First-principles data

crystal & symmetry & case & method & remark & result \\
\hline
SbN9 & R-3 & at 4 GPa & r2SCAN+D3(BJ) & - & V/N 12 Å3/atom \\
ordered Ta$_{2}$Ge$_{0.5}$Si$_{0.5}$ & No. 97 & on the lattice of Hf4GeSi & PBEsol & - & ρλ along the c-axis 13.92 10⁻¹⁶ Ω m² \\
Rh3CuIn4 & P4/mmm & - & HSE06 & - & calculated VBM–CBM gap 0.0 eV \\
CO$_{2}$ & No. 166 & at 1.5 GPa & QSGW & - & calculated VBM–CBM gap 12.0 eV \\
InAl2PSb2 & Imm2 & - & r2SCAN+SOC & - & V/N 28 Å3/atom \\
WSeTe & No. 12 & -2% biaxial strain in the (100) plane & r2SCAN+D3(BJ) & - & longest Te–neighbour distance in the first coordination sphere 2.806 angstrom; strain along the (100) plane normal 1.846 % \\
CuSbTe & No. 31 & on the lattice of NiSbTe & r2SCAN & - & resistivity ρ at 300 K 34 micro-ohm cm \\
Rh$_{5}$Sn & No. 65 & - & HISS & - & calculated VBM–CBM gap 0.0 eV \\
Hf$_{2}$PtSSe$_{5}$ & No. 156 & - & r2SCAN & - & calculated VBM–CBM gap 0.6 eV \\
ZnO & No. 216 & +3.38% shear strain between [001] and [110] & PBEsol+D3(BJ) & - & energy relative to the unstrained structure 2.564 meV/atom; stress in shear 2.072 GPa \\
Cs$_{2}$HgSe & No. 225 & - & M06-SX & - & calculated VBM–CBM gap 2.5 eV \\
Sr3GeO & Imma & on the lattice of Ba3GeO & PBEsol & - & lowest zone-center optical phonon frequency (negative if imaginary) 18.00 cm^-1 \\
B2 CoGa & Pm-3m & - & PBEsol+DMFT & - & highest long-lived on-site d-electron moment in the paramagnetic (PM) phase 0.207 Bohr magnetons; maximum equal-time d-shell moment 1.370 Bohr magnetons; effective mass enhancement 1.482 \\
ordered Sc$_{0.25}$Ga$_{0.25}$Al$_{0.5}$N & No. 65 & -1% biaxial strain in the (100) plane & HSE06 & - & calculated VBM–CBM gap 3.4 eV \\
MoAu$_{6}$Al & No. 123 & - & r2SCAN+rVV10 & not the ground state & DOS within ~0.2 eV of E$_{F}$ 0.402 states/eV per atom; spin polarisation of the electronic states near the Fermi level -30.42 %; highest spin magnetic moment among all atomic sites 2.637 Bohr magnetons \\
Ag3In2GaS6 & C2/m & - & evGW0@r2SCAN & - & calculated VBM–CBM gap 2.1 eV \\
Ba$_{4}$AsSe$_{2}$Br & No. 10 & - & PBEsol & - & lowest zone-center optical phonon frequency (negative if imaginary) 48.36 cm^-1 \\
Ta$_{4}$NbW & No. 12 & -1.6% biaxial strain in the (010) plane & PBEsol & - & lowest zone-center optical phonon frequency (negative if imaginary) 111.8 cm^-1 \\
TiTa$_{2}$ & No. 139 & on the lattice of TiV2 & PBEsol & doubtful & e-ph resistivity at room temperature (I ∥ ab) 27.72 micro-ohm cm; c-axis resistivity due to electron-phonon scattering at room temperature 39.63 micro-ohm cm; electron-phonon coupling constant λ 2.057; 300 K electron mean free path 1.405 nm \\
Be$_{2}$PAt & No. 122 & - & N12-SX & - & calculated lowest direct bandgap 2.168 eV \\
ordered Si$_{0.125}$Ge$_{0.875}$ & No. 115 & - & PBEsol & - & calculated lowest direct bandgap 0.322 eV \\
SrAsH & No. 11 & +1.6% biaxial strain in the (010) plane & PET-OMAD-S (machine-learned potential) & - & energy relative to the unstrained structure 2.128 meV/atom; mean in-plane normal stress in the tension-positive convention 0.957 GPa \\
ordered W$_{0.375}$Mo$_{0.625}$ & No. 115 & on the lattice of Ta3Mo5 & r2SCAN+SOC & - & calculated VBM–CBM gap 0.0 eV \\
K4SSe & R-3m & - & LDA & - & electron band mass 0.32 m_e \\